vdW-DF2 gives trigonal PbAg2Se2 (#164) a formation energy of -0.29 eV/atom.
HSE06 predicts that Hg2CdSTe2 (Cm) (remark: doubtful: it includes the strain energy of another functional's geometry) has a formation energy of -0.37 eV/atom.
optB88-vdW predicts that hexagonal Mg2Ga (#189) (remark: doubtful: it includes the strain energy of another functional's geometry) has a formation energy of -0.17 eV/atom. In the lab, Mg2Ga (P-62c) shows a formation enthalpy of -27.2 kJ/mol (derived from measured fusion and liquid mixing enthalpies, fusion and mixing calorimetry).
r²SCAN+D3(BJ)-ATM predicts that rhombohedral Mg3Al2O6 (#160) (remark: doubtful: it includes the strain energy of another functional's geometry) has a formation energy of -3.02 eV/atom.
r2SCAN predicts that Sn3O4 (P21/c) (remark: doubtful: it includes the strain energy of another functional's geometry) has a formation energy of -1.59 eV/atom.
PET-OMAD-S (machine-learned potential) predicts that rhombohedral Zn2SeTe (#160) has a formation energy of -0.51 eV/atom.
LDA predicts that monoclinic RbCs2K2F5 (#12) (remark: doubtful: it includes the strain energy of another functional's geometry) has a formation energy of -2.86 eV/atom.
r2SCAN predicts that orthorhombic SrCaPd2Au8 (#44) has a formation energy of -0.51 eV/atom.
SevenNet-0 (machine-learned potential) gives trigonal TaWMo2N4 (#164) a formation energy of -0.51 eV/atom.
r²SCAN+SOC gives tetragonal LaAl2Sb (#123) a formation energy of -0.44 eV/atom.
BLYP gives trigonal BaLaZn2In2 (#164) a formation energy of -0.46 eV/atom.
HSE06 gives Na2KPS4 (I-42m) (remark: doubtful: it includes the strain energy of another functional's geometry) a formation energy of -1.02 eV/atom.